Crystal, Space group, System, Functional, Interatomic distance from As to its 2nd nearest In among the neighbours of As and of its original site [Å], k_stretch(As–In) for the 2nd nearest In neighbouring As or its starting site [eV/Å²], As–In distance for the 3rd nearest In atom among the neighbors of As and of its initial site [Å], As–In bond-stretching force constant (3rd closest In atom among the neighbours of As and of its original site) [eV/Å²], 4th shortest As···In contact distance among In atoms adjacent to As or to its initial position [Å], Stretching constant k(As–In) for the 4th nearest In among atoms neighboring As or its starting site [eV/Å²]
bixbyite In2O3, Ia-3, "As on O's site, charge +3, As relaxed off the site, like an interstitial beside a vacancy", DFT (PBEsol), 2.85, 3.2, 3.44, 0.7, 3.75, 0.5